amorphous Ga-Zn oxide (Ga:Zn = 2:1), O atom (bonded to 2 Ga and 1 Zn; 3.23 Å from the defect) at interstitial H (charge +1; as a hydroxyl; nearest metals Ga at 2.4 Å, Ga at 2.6 Å, Zn at 2.6 Å, Ga at 2.6 Å and Zn at 3.2 Å); HSE06 on r2SCAN geometries (remark: such values missed their lab check; a learned potential made the glass); ¹⁷O quadrupole coupling C_Q (eQV_zz/h) 5.69 MHz
amorphous In2O3, O atom (bonded to 3 In at 2.06 to 2.25 Å), defect-free, quenched sample 7; LAK on r2SCAN geometries (remark: such values missed their lab check; a learned potential made the glass); ¹⁷O quadrupole coupling C_Q (eQV_zz/h) 4.56 MHz
In-Ga-O in the amorphous phase (In:Ga at. ratio 1:2), O atom (bonded to 1 In and 2 Ga; 3.21 Å from the defect) at interstitial H (charge +1; as a hydroxyl; nearest metals Ga at 2.5 Å, In at 2.6 Å, Ga at 2.6 Å, In at 2.7 Å and In at 2.9 Å); HSE06 on r2SCAN geometries (remark: such values missed their lab check; a learned potential made the glass); ¹⁷O quadrupole coupling C_Q (eQV_zz/h) 6.42 MHz
Ga-Zn-O in the amorphous phase (Ga:Zn at. ratio 1:2), O atom (neighbours Zn at 1.94 Å (which has 4 O), Ga at 1.95 Å (4 O), Zn at 1.99 Å (4 O), Zn at 2.06 Å (5 O); 3.65 Å from the defect) at interstitial H (charge -1; as H on metal; nearest metals Zn at 1.7 Å, Ga at 1.7 Å, Ga at 2.7 Å, Zn at 2.8 Å and Zn at 3.1 Å); HSE06 on r2SCAN geometries (remark: such values missed their lab check; a learned potential made the glass; usually not the lowest form at this charge); ¹⁷O quadrupole coupling C_Q (eQV_zz/h) 2.33 MHz; η (EFG) 0.52
In-Zn-O in the amorphous phase (In:Zn at. ratio 2:1), O atom (bonded to 2 In and 1 Zn; 3.68 Å from the defect) at an O vacancy (charge +2; the missing O was bonded to 1 In and 3 Zn; nearest metals Zn at 1.9 Å, Zn at 2.3 Å, Zn at 2.4 Å, In at 2.5 Å and In at 3.3 Å); LAK on r2SCAN geometries (remark: such values missed their lab check; a learned potential made the glass); ¹⁷O quadrupole coupling C_Q (eQV_zz/h) 4.11 MHz
Ga-Zn-O in the amorphous phase (Ga:Zn at. ratio 5:1), O atom (bonded to 4 Ga; 2.78 Å from the defect) at an O vacancy holding one H (charge +1; as H on metal; the missing O was bonded to 3 Ga; nearest metals Ga at 1.7 Å, Ga at 2.3 Å, Ga at 2.5 Å, Ga at 2.9 Å and Ga at 3.3 Å); r²SCAN (remark: such values missed their lab check; a learned potential made the glass); ¹⁷O quadrupole coupling C_Q (eQV_zz/h) -2.41 MHz; η (EFG) 0.61
Ga-Zn-O in the amorphous phase (Ga:Zn at. ratio 1:1), O atom (bonded to 1 Ga and 2 Zn; 3.61 Å from the defect) at an O vacancy (charge +2; the missing O was bonded to 1 Ga and 3 Zn; nearest metals Ga at 2.2 Å, Zn at 2.7 Å, Zn at 2.8 Å, Zn at 2.8 Å and Zn at 3.1 Å); r²SCAN (remark: such values missed their lab check; a learned potential made the glass; includes a lasting rearrangement of the glass; the sign means little, as η is near 1); ¹⁷O quadrupole coupling C_Q (eQV_zz/h) -4.83 MHz; η (EFG) 0.94
In-Ga-O in the amorphous phase (In:Ga at. ratio 2:1), O atom (bonded to 4 In; 3.24 Å from the defect) at an O vacancy (charge 0; the missing O was bonded to 3 In; nearest metals In at 1.6 Å, In at 1.9 Å, In at 2.3 Å, In at 3.3 Å and In at 3.5 Å); HSE06 on r2SCAN geometries (remark: such values missed their lab check; a learned potential made the glass); ¹⁷O quadrupole coupling C_Q (eQV_zz/h) 1.58 MHz
amorphous In-Ga-Zn oxide (In:Ga:Zn = 1:4:1), O atom (bonded to 2 In, 1 Ga and 1 Zn; 1.97 Å from the defect) at an O vacancy (charge +2; the missing O was bonded to 2 Ga and 1 Zn; nearest metals Zn at 2.0 Å, Ga at 2.4 Å, Ga at 3.0 Å, Zn at 3.5 Å and In at 3.6 Å); LAK on r2SCAN geometries (remark: such values missed their lab check; a learned potential made the glass); ¹⁷O quadrupole coupling C_Q (eQV_zz/h) 3.77 MHz
a-In–Ga–Zn–O with cation ratio In:Ga:Zn = 1:2:1, O atom (bonded to 2 In and 1 Ga at 1.84 to 2.14 Å), defect-free, quenched sample 8; r2SCAN with semicore states (remark: such values missed their lab check; a learned potential made the glass); ¹⁷O quadrupole coupling C_Q (eQV_zz/h) 4.50 MHz
a-In–Ga–Zn–O with cation ratio In:Ga:Zn = 5:1:6, O atom (bonded to 2 In and 1 Zn; 3.09 Å from the defect) at an O vacancy (charge 0; the missing O was bonded to 2 In and 1 Ga; nearest metals In at 1.6 Å, Ga at 1.7 Å, In at 2.4 Å, Zn at 3.3 Å and In at 3.6 Å); HSE06 on r2SCAN geometries (remark: such values missed their lab check; a learned potential made the glass; it may ionize in a larger cell); ¹⁷O quadrupole coupling C_Q (eQV_zz/h) 6.59 MHz
a-In–Ga–Zn–O with cation ratio In:Ga:Zn = 3:1:1, O atom (bonded to 2 In and 2 Zn at 1.94 to 2.45 Å), defect-free, quenched sample 6; LAK on r2SCAN geometries (remark: such values missed their lab check; a learned potential made the glass; the sign means little, as η is near 1); ¹⁷O quadrupole coupling C_Q (eQV_zz/h) -3.48 MHz
amorphous In-Ga-Zn oxide (In:Ga:Zn = 1:3:6), O atom (bonded to 1 In, 1 Ga and 1 Zn; 2.90 Å from the defect) at an O vacancy holding one H (charge -1; as H on metal; the missing O was bonded to 1 In, 1 Ga and 2 Zn; nearest metals Zn at 1.9 Å, Zn at 2.0 Å, Ga at 2.0 Å, In at 2.2 Å and Zn at 2.8 Å); r²SCAN (remark: such values missed their lab check; a learned potential made the glass; it may ionize in a larger cell; metals trap two of the electrons, and in HSE06 such forms are almost never as stable as charge +1); ¹⁷O quadrupole coupling C_Q (eQV_zz/h) 5.04 MHz; η (EFG) 0.34
a-In–Ga–Zn–O with cation ratio In:Ga:Zn = 3:2:1, O atom (bonded to 2 In, 1 Ga and 1 Zn; 3.29 Å from the defect) at an O vacancy (charge 0; the missing O was bonded to 1 In, 2 Ga and 1 Zn; nearest metals In at 1.6 Å, Ga at 1.6 Å, Ga at 2.7 Å, Zn at 3.1 Å and Ga at 3.2 Å); HSE06 on r2SCAN geometries (remark: such values missed their lab check; a learned potential made the glass; the structure isn't a minimum in HSE06); ¹⁷O quadrupole coupling C_Q (eQV_zz/h) 3.84 MHz
amorphous InGaZnO4 generated with a cooling rate of 3 K/ps, O atom (bonded to 1 Ga and 2 Zn; 2.78 Å from the defect) at an O vacancy (charge +2; the missing O was bonded to 1 Ga and 2 Zn; nearest metals Zn at 2.2 Å, Ga at 2.7 Å, Zn at 2.8 Å, Zn at 3.0 Å and Ga at 3.5 Å); HSE06 on r2SCAN geometries (remark: such values missed their lab check; a learned potential made the glass; includes a lasting rearrangement of the glass); ¹⁷O quadrupole coupling C_Q (eQV_zz/h) 4.56 MHz
amorphous Ga2O3, O atom (bonded to 3 Ga; 3.68 Å from the defect) at an O vacancy with one H 3.0 Å away (charge -1; as H on metal; the missing O was bonded to 3 Ga; the metals nearest to the vacant site are Ga at 1.0 Å, Ga at 1.8 Å, Ga at 2.5 Å, Ga at 3.0 Å and Ga at 3.2 Å); LAK on r2SCAN geometries (remark: such values missed their lab check; a learned potential made the glass; metals trap two of the electrons; includes a lasting rearrangement of the glass; the sign means little, as η is near 1); ¹⁷O quadrupole coupling C_Q (eQV_zz/h) -3.95 MHz